First-principles data

TaRh2Al [P4/mmm], -3% uniaxial strain along [110]
functional: LAK
density of states N(E) averaged over approximately E$_{F}$ ± 0.2 eV: 0.444 states/eV per atom
avg. Fermi velocity v$_{F}$: 6.539 10⁵ m/s

tetragonal CuPt$_{5}$P [P4/mmm]
functional: DFT (LDA)
density of states N(E) averaged over approximately E$_{F}$ ± 0.2 eV: 0.752 states/eV per atom

Cr3Ge [Pm-3n]
functional: DFT (PBEsol)
density of states N(E) averaged over approximately E$_{F}$ ± 0.2 eV: 0.750 states/eV per atom

tetragonal Fe$_{2}$Y$_{3}$B$_{2}$N$_{3}$ [I4/mmm], without spin polarization
functional: DFT (r2SCAN)
density of states N(E) averaged over approximately E$_{F}$ ± 0.2 eV: 0.446 states/eV per atom
energy relative to the ferromagnetically initialized state: 432.0 meV per Fe atom

NbS2, sheet, +1% uniaxial strain in its plane, at right angles to a shortest lattice vector
functional: WC
density of states N(E) averaged over approximately E$_{F}$ ± 0.2 eV: 0.626 states/eV per atom
strain energy per atom: 0.889 meV atom⁻¹
2D uniaxial stress σ (positive in tension): 0.877 N/m

tetragonal ZnSr$_{2}$BN$_{3}$ [P4/mmm]
functional: DFT (PBEsol)
density of states N(E) averaged over approximately E$_{F}$ ± 0.2 eV: 0.089 states/eV per atom

orthorhombic ZrSe$_{3}$ [Cmcm], 1 GPa
functional: rev-vdW-DF2
density of states N(E) averaged over approximately E$_{F}$ ± 0.2 eV: 0.145 states/eV per atom

trigonal VW$_{2}$Se$_{4}$Te$_{2}$ [P3m1], (0001) biaxial strain, ε$_{∥}$ = -3%, ε$_{⊥}$ = 0
functional: rVV10
density of states N(E) averaged over approximately E$_{F}$ ± 0.2 eV: 0.300 states/eV per atom
spin polarization around the Fermi energy: -25.15 %
maximum site-projected spin moment: 0.706 μB
avg. in-plane stress (+ = tension): -4.969 GPa

La2Pt3Ag3 [Amm2]
functional: DFT (r2SCAN)
density of states N(E) averaged over approximately E$_{F}$ ± 0.2 eV: 0.458 states/eV per atom

tetragonal SnIn$_{4}$Au$_{3}$ [P4mm], lattice parameters set to Cu$_{3}$In$_{4}$Sn values
functional: rev-vdW-DF2
remark: doubtful
density of states N(E) averaged over approximately E$_{F}$ ± 0.2 eV: 0.387 states/eV per atom

tetragonal InPt$_{6}$Ni [P4/mmm], -1% biaxial strain parallel to (100)
functional: WC
density of states N(E) averaged over approximately E$_{F}$ ± 0.2 eV: 1.271 states/eV per atom

orthorhombic Zn$_{3}$Ir$_{5}$ [Cmmm]
functional: DFT (PBEsol)
density of states N(E) averaged over approximately E$_{F}$ ± 0.2 eV: 1.008 states/eV per atom

tetragonal Zn$_{4}$Co$_{3}$Fe [P4/mmm], -3% biaxial strain parallel to (001)
functional: DFT (r2SCAN)
remark: doubtful: the run may have ended in a false, metastable or unconverged electronic or spin state
density of states N(E) averaged over approximately E$_{F}$ ± 0.2 eV: 0.711 states/eV per atom
spin polarization around the Fermi energy: -59.16 %
maximum site-projected spin moment: 2.687 μB
strain energy per atom: 23.18 meV atom⁻¹
avg. in-plane stress (+ = tension): 2.224 GPa

monoclinic PtTiTe$_{4}$ [P2/m]
functional: DFT (LDA)
density of states N(E) averaged over approximately E$_{F}$ ± 0.2 eV: 0.652 states/eV per atom

trigonal Sb$_{2}$Ga$_{2}$SSe$_{5}$ [P-3m1], +1% [11-20] uniaxial strain, lateral dimensions fixed
functional: vdW-DF-cx
density of states N(E) averaged over approximately E$_{F}$ ± 0.2 eV: 0.168 states/eV per atom

SrPdCu4 [P-6m2]
functional: rSCAN
remark: doubtful: the k-mesh, or the interpolation on it, may be too coarse
density of states N(E) averaged over approximately E$_{F}$ ± 0.2 eV: 0.284 states/eV per atom